DFT results

| formula | system | functional | remark | quadrupole coupling C_Q of ¹⁷O [MHz] |
|---|---|---|---|---|
| amorphous Ga-Zn oxide (Ga:Zn = 5:1) | O atom (bonded to 2 Ga and 1 Zn at 1.81 to 2.00 Å) (the higher in coupling of 2 such), defect-free, quenched sample 8 | LAK on r2SCAN geometries | such values missed their lab check; a learned potential made the glass | 5.72 |